Simulation summary

| compound | symmetry | case | method | computed band gap [eV] |
|---|---|---|---|---|
| Cr2Hf3In3 | Immm, orthorhombic | spins alternating (010) planes | HSE06 | 0.0 |